Formula, Symmetry, System, Theory, Remark, Result
amorphous In-Ga-Zn oxide (In:Ga:Zn = 1:3:6), -, "O atom (bonded to 2 Ga and 1 Zn; 3.41 Å from the defect) at an O vacancy holding one H (charge -1; as H on metal; the missing O was bonded to 1 In, 1 Ga and 1 Zn; nearest metals Ga at 2.1 Å, Zn at 2.3 Å, Zn at 3.1 Å, In at 3.4 Å and Zn at 3.5 Å)", r2SCAN, "such values missed their lab check; a learned potential made the glass; it may ionize in a larger cell; metals trap two of the electrons, and in HSE06 such forms are almost never as stable as charge +1", NQCC C_Q for ¹⁷O 5.04 MHz; quadrupole asymmetry parameter η 0.54
one additional O atom incorporated in an amorphous TiSi matrix, -, "in one cell, at the most stable site, with nearby atoms Ti 2.02, Ti 2.03, Ti 2.10, Ti 2.17, Ti 2.23 Å away", r2SCAN, a learned potential made the glass, "lowest of the three local vibrational mode (LVM) frequencies of O in the frozen host 341 cm-1; ν2 of O (fixed host, ν1 ≤ ν2 ≤ ν3) 432 cm-1; O vibrational frequency (frozen host, highest of three modes) 459 cm-1"
gas-phase dissociative ionization e⁻ + V(O)Me2 → V(O)Me⁺ + CH3 + 2 e⁻, -, -, B2GP-PLYP-D3(BJ)//ωB97X-D3(BJ), not checked against measurements, thermochemical reaction threshold ΔE(0 K) 10.12 eV
HfO2, Pca21, "W on Hf's site, in its lowest form at each charge", DD-r2SCAN, the supercell may bias an open shell's anisotropy; not checked against measurements, "slope of the defect formation energy versus biaxial strain in the (001) plane (tensile positive) for charge state 0 48 meV/%; slope of defect formation energy vs. axial tensile strain, uniaxial stress in the [100] direction, q = 0 22 meV/%"
cyclic adsorbate cyclo[CCCH₂CH₂CHCHCH₂CH₂] on a Ru(0001) slab, -, -, rev-vdW-DF2, -, net charge of the adsorbed species by Bader analysis -0.70 e; Δφ on adsorption at 1.02 nm² per adsorbate -1.20 eV; highest unscaled harmonic adsorbate frequency ω_max 2980 cm-1
rutile stannic oxide, -, "zinc-on-tin substitution (ZnSn), charge state -2, free-carrier scattering neglected, defect concentration 1 × 10²⁰ cm⁻³, directionally averaged", PBEsol (partly with r2SCAN force constants) + T-matrix and Boltzmann transport, the same calculation in r2SCAN missed its lab check on dopants that give free carriers; the defect's scattering is probably a little low; the change in the bonds probably reaches beyond the atoms calculated, kL (T = 200 K) 49.4 W m-1 K-1; kL (T = 400 K) 23.8 W m-1 K-1; kL (T = 600 K) 15.5 W m-1 K-1
clean Ge(100)-p(2×2) with buckled dimers, -, "Cl atom (in Cl3Hf; bonded to Hf; Cl-Hf 2.30 Å) of the adsorbed product of the step HfCl4 → HfCl3* + Cl*, θ = 0.78 nm⁻²", HSE06 ΔSCF on r2SCAN+rVV10 geometries, "not checked against measurements; the product may have lower forms; less sure, as electrons probably drifted into a level that the hole pulls down", Cl 2p3/2 core-level shift (CLS) from the line of Cl bound to Hf in gas-phase HfCl₄ -1.83 eV
a-InGaO (In:Ga = 2:1), -, "Ga atom (with a share of the trapped electrons; neighbours O at 1.84, 1.90 and 1.96 Å; nearest metal In at 2.68 Å; 4.01 Å from the defect) at interstitial H (charge -1; as a hydroxyl; nearest metals In at 2.5 Å, Ga at 2.5 Å, In at 2.6 Å, In at 2.6 Å and In at 2.9 Å)", r2SCAN, "not checked against measurements; a learned potential made the glass; it may ionize in a larger cell; metals trap two of the electrons, and in HSE06 such forms are almost never as stable as charge +1; includes a lasting rearrangement of the glass; without the cell's charged background, about 0.2 eV higher per unit of positive charge; with the core hole its sign may differ", initial-state gallium 1s core-electron binding energy minus its mean value in the film without defects 0.09 eV; initial-state ΔBE(Ga 1s) vs. the same atom without the defect 0.03 eV